First-principles data

| formula | space group | method | E_f [eV atom⁻¹] |
|---|---|---|---|
| RbK5P2 | P3m1 | PET-OMat-S (machine-learned potential) | -0.21 |